{"formula": "NbGa", "sg": "Cmcm, orthorhombic", "case": "under biaxial strain of -0.5% in the (010) plane", "xc": "HSE06", "volume per atom [Å3/atom]": 16}
{"formula": "Rb2MgSiO4", "sg": "I-42m", "xc": "HSE06", "volume per atom [Å3/atom]": 16}
{"formula": "HfNbPd4", "sg": "Pmmm, orthorhombic", "xc": "r2SCAN", "ρ [g cm⁻³]": 11.80, "nearest-neighbor distance averaged over all atoms [Å]": 2.757, "lattice constant a [Å]": 3.372, "b-axis lattice constant [Å]": 3.395, "length of lattice vector c [Å]": 8.570, "mean distance d_avg of the 12 nearest atoms from the Hf site [Å]": 2.905}
{"formula": "CaAlBiO", "sg": "P63mc, hexagonal", "xc": "r2SCAN", "volume per atom [Å3/atom]": 23}